Computed values

Q: What does DFT-HSE06 give for barium zinc oxide in #129?
A: The calculated band gap is 3.5 eV.